First-principles data

DFT (r2SCAN) gives the V_Zr defect in ZrAl (Cmcm, #63) (remark: not checked against measurements; its lowest form is Al vacancy plus Al on Zr's site; uses lower magnetic states in which it wasn't relaxed) an activation volume of migration along the b axis of -0.6 Å^3, a harmonic transition state theory (hTST) attempt frequency for jumps along b of 21 THz and an absolute value of the imaginary vibrational frequency of the transition state for the hop along b of 2.7 THz. DFT (r2SCAN) predicts that the V_Al defect in Zr₃Al (Pm3̄m, #221) (remark: not checked against measurements) has a migration volume ΔVm of 7.9 Å^3, an effective attempt frequency ν* from the Vineyard formula of 170 THz and a modulus of the transition state's imaginary vibrational frequency of 3.9 THz.